First-principles data

1. 2H-tungsten(IV) selenide, As_i: r2SCAN+rVV10 with HSE06 band edges (remark: a charge may not be stable; a lower state may be missing) (2+/0) level relative to the valence band maximum 0.23 eV, (2+/0) level's depth below the conduction band minimum 1.27 eV
2. amorphous InGaZnO_x (In/Ga/Zn molar ratio 3/1/1), Zn atom (neighbours O at 1.94, 2.00 and 2.00 Å; H at 1.93 Å; nearest metal In at 3.09 Å; 1.93 Å from the defect) at an O vacancy holding one H (charge +1; as H on metal; the missing O was bonded to 2 In and 2 Zn; nearest metals Zn at 2.0 Å, In at 2.1 Å, In at 2.4 Å, Zn at 2.6 Å and Zn at 3.1 Å): LAK ΔSCF on r2SCAN geometries (remark: not checked against measurements; a learned potential made the glass; without the cell's charged background, about 0.2 eV higher per unit of positive charge) Zn 2p chemical shift in binding energy, referenced to the average of all Zn sites in the defect-free film 0.29 eV
3. asymmetric 52.2° grain boundary (3 -4 0)/(2 -11 10) (Σ75) in L12 Al3Sc: PBEsol + Landauer transport (remark: the same calculation in r2SCAN missed its lab check on pure metals' clean boundaries) resistance–area product (RA) 1.92 fΩ m², R̄ (incident from (3 -4 0) grain) 52.6 %, R̄ (incident from (2 -11 10) grain) 52.3 %, Landauer conductance divided by cross-sectional area 0.2732 ×10¹⁵ S/m²
4. fragmentation of surface-bound Mo(NH)(CO)2 into surface-bound Mo(NH)(CO) and CO on the (001) face of beta-Mo2N terminated by molybdenum and nitrogen: RPBE//rev-vdW-DF2 (remark: this method puts whole depositions too far uphill) reaction energy relative to isolated adsorbed species, without coadsorbate interactions 0.12 eV